DFT results

RPBE run on Zn-for-Al substitution at the Σ5 (310)[001] symmetric tilt grain boundary in NiAl of CsCl type, one solute atom per 0.78 nm² (remark: not checked against measurements) finished: minimum segregation energy over all sites, relative to a substitutional site in bulk NiAl (negative if bound) = -0.29 eV